First-principles data

[r2SCAN] Ti5MoN6 in No. 12: shortest distance from Mo to its first shell of neighbours = 2.128 Å, longest distance from Mo to its first shell of neighbours = 2.190 Å
[PBE+D3(BJ)] WMo2S4Se2 in Cm: shortest distance from Mo to its first shell of neighbours = 2.393 Å, longest distance from Mo to its first shell of neighbours = 2.538 Å
[PBE+D3(BJ)] WMo4S10 in No. 8: shortest distance from Mo to its first shell of neighbours = 2.397 Å, longest distance from Mo to its first shell of neighbours = 2.408 Å
[rev-vdW-DF2] WMo3S4Te4 in No. 6: shortest distance from Mo to its first shell of neighbours = 2.412 Å, longest distance from Mo to its first shell of neighbours = 2.736 Å